According to HSE12, ZrRuRhGa intermetallic [F-43m] has a density of states within about 0.4 eV of the Fermi level of 0.064 states/eV per atom.

At the GGA-PBEsol level, the (100) facet of lithium tin oxide Li2SnO3 [Cmc21] (5.0 Å film) shows a surface energy of 0.60 J/m2.